DFT results

We ran PET-MAD on NiYC (space group #131) (temperature: 1200) and found that its mean α_L (300–1200 K) from uMLIP molecular dynamics is 7.6 ppm/K and its difference between the highest and lowest axial thermal expansion coefficients over 300–1200 K from molecular dynamics with a universal machine-learning potential is 5.3 ppm/K.